DFT results

BaPtAuSn2 [P4/nmm] by r²SCAN => formation energy -0.78 eV per atom
AuSc7In8F48 [R-3] by PBE0 => formation energy -3.22 eV per atom
CoMgAs2O7 [P2_1/c] by r2SCAN+U => formation energy -1.79 eV per atom
Ba2AsS3I [Pnma] by r2SCAN+rVV10 => modulus of elasticity in shear 18 GPa, Young's modulus (Y) 46 GPa
Ga4Ti2Lu [I4/mmm] by r²SCAN => formation energy -0.58 eV per atom
(021)-oriented Pd3Ca2 surface [Cmce] by r²SCAN => surface formation energy 0.95 J m⁻²
double perovskite TaScCa2O6 by TASK => calculated band gap E_g 4.97 eV
nickel tungstate [P2_1/c] by r2SCAN+U+rVV10 => magnetization M 0.00 μB per atom
(221)-oriented AuReNb6 surface [Pm-3] by r²SCAN => surface formation energy 2.70 J m⁻²
Fe3Co4Ge2 [P-3m1] by r²SCAN => magnetization M 1.61 μB per atom
(101)-oriented BeCu2SiTe4 surface [I-4] by r2SCAN+rVV10 => surface formation energy 0.58 J m⁻²
AgMg2GaTe4 [I-42m], interstitial Cl by r2SCAN+rVV10, against HSE06's band edges => donor transition level below the conduction band minimum 1.44 eV, acceptor level above the VBM 0.76 eV, deepest defect level measured from the nearest band edge 0.76 eV
MgCu2O4 [I4_1/a] by HSE06 => volume per atom 9.6 A^3/atom
Mo2MgLa4O12 [P-1] by r2SCAN+U => calculated band gap E_g 1.52 eV
manganese phosphorus trisulfide [C2/m] by HSE06 => calculated band gap E_g 2.94 eV [experiment: optical gap = 3.0 eV (monoclinic)]
Mg4BaGe3 [P4/mmm] by r2SCAN+rVV10 => crystallographic density D_x 4.05 g/cm³, signed distance to the hull of all other phases (positive above) -7 meV per atom, cohesive energy E_c 3.20 eV per atom, DOS(E_F) 0.08 per eV per atom